Simulation summary

Task: estimate the r2SCAN+rVV10 result for a single In adatom on bare TiN(100) (unreacted with the surface) (remark: this method missed its lab check).
Answer: energy required to remove the adatom from the surface to vacuum as a free atom 1.92 eV

Task: estimate the DFT (PBEsol) result for Ag_5 on α-cristobalite SiO2(101) with 4.9 F/nm² (unreacted adsorbed state) (remark: the same calculation in r2SCAN+rVV10 missed its lab check; the program warned about an electronic state).
Answer: energy of the heaped or upright form less the flat-lying form -0.02 eV

Q: What does r2SCAN+rVV10 give for the reaction Mo(NtBu)2(NMe2)2 → Mo(NtBu)2(NMe2)* + NMe2* (Mo(NtBu)2(NMe2)2 = bis(tert-butylimido)bis(dimethylamido)molybdenum) at a full inhibitor layer of bis(dimethylamino)dimethylsilane (bound by SiMe2(NMe2)2 → SiC4H12N* + C2H6N*; 1.3 per nm²) on bare tungsten(110) (in-plane cell area 1.48 nm²) (remark: not checked against measurements; a product has no bond to the surface, and might desorb; the inhibitors move aside, over an unknown barrier)?
A: The ΔE_rxn (separated reactants → adsorbed products) is 0.14 eV.

Task: estimate the LAK on r2SCAN geometries result for Si (Fd-3m) with In on 3.12% of the Si sites (1.5×10²¹ cm⁻³) (periodic array of neutral dopants, at the undoped r2SCAN lattice, no spin-orbit coupling) (remark: not checked against measurements).
Answer: calculated band gap of the pristine host 1.137 eV

Task: estimate the r2SCAN+rVV10 result for AlN with dual cation substitution by Ca (16.7%) and V (8.33%) in the layered-hexagonal (h-BN-type) phase, layers held planar (zero pressure, one Al36Ca8V4N48 SQS) (remark: not checked against measurements).
Answer: relative energy (wurtzite phase = 0) 228.3 meV per formula unit

Q: What does rev-vdW-DF2 give for the reaction AlH(CH3)2Cl* + Rh(CO)2* → Al(CH3)2Cl* + RhH(CO)2* on Al/Rh-terminated RhAl(110) (remark: the saddle has no imaginary mode on a rigid slab; the barrier may be far too high, as the path may not begin at the reactant's lowest pose)?
A: The Al–H distance in the transition state, breaking bond is 2.95 Å, the forming H-Rh bond distance at the TS is 1.64 Å, the q_Bader(ads) at the TS is -0.79 e and the ΔE_ZPE‡ for the forward reaction is 0.00 eV.

Task: estimate the r2SCAN+rVV10//rev-vdW-DF2 result for the reaction MoI4* + SiH3* → MoI3* + SiH3I* on Si-terminated hexagonal MoSi2(10-11) (remark: this method puts whole depositions too far uphill; the surface itself rearranges).
Answer: energy change of the surface reaction, each species adsorbed on its own 0.78 eV

Task: estimate the DFT (PBEsol) result for interstitial Co in C in Fd-3m (in the lowest form on its migration path) (remark: a rival form or path lies close; the same calculation in r2SCAN missed its lab check).
Answer: relaxation volume in charge state +1 with the Fermi level at the valence band maximum 14.3 Å3 and relaxation volume ΔV_rel of the +1 charge state, Fermi energy at the conduction band edge 15.1 Å3

Task: estimate the harmonic transition-state theory on rev-vdW-DF2 result for cyclo[CH2CH2CHCHCH2CHCHCH](ads) + O(ads) → cyclo[CCH2CH2CHCHCH2CHCH](ads) + OH(ads) on Rh(211) (remark: this method missed its lab check on barriers).
Answer: lg(kf/s⁻¹) at 200 °C, site-normalised, unit coverages 2.3, lg(kf/s⁻¹) at 300 °C, site-normalised, unit coverages 4.1, lg(kf/s⁻¹) at 400 °C, site-normalised, unit coverages 5.4 and log10 of the reverse rate constant in s⁻¹ at 300 °C, per site at unit coverages 0.3

Q: What does ωB97M-V//ωB97X-D3(BJ) give for gaseous ZnMeCl (name: chloro(methyl)zinc) (remark: not checked against measurements)?
A: The ionization energy (adiabatic) is 10.34 eV, the adiabatic EA is 0.14 eV and the vertical photodetachment energy of the anion is 1.20 eV.

Q: What does HSE06 + Boltzmann transport with a constant relaxation time give for AlAu2 in No. 62 (r2SCAN-relaxed structure, b < a < c) (remark: the same calculation in r2SCAN missed its lab check on Hall coefficients for a constant mean free path)?
A: The ordinary Hall coefficient R0 at 295 K in a weak field parallel to a (negative for electron-like carriers) is 1.17 ×10⁻¹⁰ m³/C, the low-field Hall coefficient R0 for H ∥ b at T = 295 K is 0.738 ×10⁻¹⁰ m³/C, the low-field ordinary RH (295 K, H ∥ c) is 2.74 ×10⁻¹⁰ m³/C and the low-field ordinary Hall constant at 295 K, averaged over field directions (positive if hole-like) is 1.55 ×10⁻¹⁰ m³/C.

Task: estimate the r2SCAN+rVV10//rev-vdW-DF2 result for the reaction AlCpCl* → AlCl* + (Cp)* on Al/Ni-terminated NiAl(110) (remark: the same calculation in rev-vdW-DF2 missed its lab check).
Answer: energy barrier for the surface reaction from the adsorbed initial state 0.27 eV

Task: estimate the optB88-vdW//rev-vdW-DF2 result for the reaction COOH* → CO2* + H* on Si-terminated IrSi(011) (axes b < a < c) (remark: the same calculation in rev-vdW-DF2 missed its lab check).
Answer: energy barrier for the surface reaction from the adsorbed initial state 0.77 eV

Q: What does ωB97M-V//ωB97X-D3(BJ) give for the gas-phase dissociative electron attachment e⁻ + AlCl3(PH3) → AlCl3⁻ + PH3 (remark: not checked against measurements)?
A: The thermochemical threshold Eth(0 K) is -0.51 eV.

Q: What does HSE06 (relaxed in HSE06) give for amorphous indium gallium oxide (In:Ga = 1:5 in atomic ratio) with interstitial hydrogen (Δμ = 0 relative to ½H2, EF = CBM, sample 2 with 180 atoms) (remark: a learned potential made the glass; not checked against measurements; includes a lasting rearrangement of the glass)?
A: The most-stable-site formation energy (charge -1, OH plus two adjacent trapped electrons) is -0.28 eV.

Q: What does ωB97M-V//ωB97X-D3(BJ) give for gaseous AlH(iBu) (name: hydrido(isobutyl)aluminium) (remark: not checked against measurements)?
A: The VIE is 6.96 eV, the vertical electron affinity is 0.65 eV, the adiabatic EA is 1.09 eV and the vertical photodetachment energy of the anion is 1.34 eV.